Simulation summary

Calculations on HCOOH* → CHOH* + O* on Cp-precovered Mo(110) (2.3 Cp/nm²) (slab area 1.75 × 10⁻¹⁴ cm² per cell) with rev-vdW-DF2 (remark: the barrier may be too high, as the path starts above the reactants' lowest state) yield a ΔZPE‡ (forward) of -0.03 eV.

With r2SCAN, we obtain for a Si dangling bond (backed by one Ge, one O and one Si) near the interface of HfO2/SiO2 on Si0.5Ge0.5(001) strained to Si (0.7 Å into the Si0.5Ge0.5 from interface 1, the upper (001) face of Si0.5Ge0.5 against SiO2, total charge +1, reaction: Si-H + H in a bond of the channel → bare Si + H2) (remark: one path at one site in one model; only H's modes are counted; the same calculation in HSE06 missed its lab check) a zero-point energy of the transition state minus that of the reactant state, with hydrogen of -0.093 eV, a zero-point energy of the transition state minus that of the reactant state, with deuterium of -0.066 eV, a zero-point energy correction to the reverse barrier for hydrogen of -0.005 eV, a ZPE correction to the reverse activation energy (D) of -0.004 eV, a ZPE correction to the reaction energy (H) of -0.088 eV and a ΔE_ZPE (reaction, D) of -0.062 eV.

With r2SCAN, we obtain for a Si dangling bond backed by two O and one Ge near the interface of SiO2 on the (001) face of Ge (1.1 Å into the amorphous SiO2 from interface 2, total charge +1, reaction: Si-H → bare Si + H in a nearby bond) (remark: one path at one site in one model; a route with other bond changes is lower; more than one step, with one saddle converged; only H's modes are counted, with one too many at the saddle; the same calculation in HSE06 missed its lab check) a zero-point energy of the transition state minus that of the reactant state, with hydrogen of -0.068 eV, a zero-point energy of the transition state minus that of the reactant state, with deuterium of -0.048 eV, a zero-point energy correction to the reverse barrier for hydrogen of -0.007 eV, a ZPE correction to the reverse activation energy (D) of -0.005 eV, a ZPE correction to the reaction energy (H) of -0.061 eV and a ΔE_ZPE (reaction, D) of -0.043 eV.

With r2SCAN, we obtain for O-vacancy defect near the interface of an amorphous ZrO2 film on amorphous Al2O3 (1.9 Å into the amorphous Al2O3 from interface 1, total charge +2, reaction: H in the O vacancy + H on a nearby anion → the vacancy + H2) (remark: one path at one site in one model; an end point may not be fully relaxed; the reactants have a lower arrangement; the products have a lower arrangement; only H's modes are counted, with one too many at the saddle; not checked against measurements) a zero-point energy of the transition state minus that of the reactant state, with hydrogen of -0.072 eV, a zero-point energy of the transition state minus that of the reactant state, with deuterium of -0.051 eV, a zero-point energy correction to the reverse barrier for hydrogen of -0.008 eV, a ZPE correction to the reverse activation energy (D) of -0.006 eV, a ZPE correction to the reaction energy (H) of -0.064 eV and a ΔE_ZPE (reaction, D) of -0.045 eV.